1. adsorbate-free Cu(111), surface Cu atom (bonded to 9 Cu, and to C of the adsorbate; 0.1 Å above the adsorbate-free surface's top heavy atom; one of 3 alike) beside the adsorbed product of the step InMe3 → InMe2* + Me*, coverage 1.14 per nm²: r2SCAN+rVV10 (remark: the product may have lower forms) shortest Cu–Cu bond 2.49 Å, maximum bond distance r_max(Cu–Cu) 2.55 Å, Cu(surface)-C(adsorbate) bond distance 2.21 Å